Calculated properties

Calculations on L10 NbIr (uniaxial strain ∥ [100]: -1%) with PBEsol+DMFT yield a calculated electronic band gap of 0.00 eV. In experiments on unstrained NbIr (phase not stated), the band gap is 0 eV (a metal, no gap).